DFT results

Formula & System & Functional & Greatest force pulling the Br back [eV/Å] & Rise of the Br at the greatest force [Å] & Angle of its flight from the normal (as the Br comes clear) [degrees] & Kinetic energy of its lateral motion (as the Br comes clear) [eV] & Kinetic energy of the slab (as the Br comes clear) [eV] & Largest displacement in the slab (as the Br comes clear) [Å] \\
\hline
initially bare Cu(111), then modified (added Br: 9.1 per nm²) & recoil ejection of Br from the surface, kick along the outward normal to the Br atom, which has 1 Br-Cu bond to the surface and is outermost, 0.66 nm² cell at 0 K, one trajectory after a recoil of 2.922 eV & r2SCAN molecular dynamics & 1.48 & 0.57 & 24 & 0.07 & 0.30 & 0.60 \\